Computed values

r²SCAN run on low-density amorphous InGaZnO₄ (5.53 g/cm³), O atom (bonded to 3 Ga and 1 Zn; 3.90 Å from the defect) at interstitial H (charge +1; as a hydroxyl; nearest metals Zn at 2.3 Å, Zn at 2.4 Å, In at 2.5 Å, Ga at 2.7 Å and Ga at 3.4 Å) (remark: not checked against measurements; a learned potential made the glass; without the cell's charged background, about 0.2 eV higher per unit of positive charge; with the core hole its sign may differ) finished: initial-state O 1s binding-energy shift (relative to its element's mean in the defect-free film) = 0.24 eV, initial-state O 1s binding-energy shift (relative to the same atom without the defect) = 0.19 eV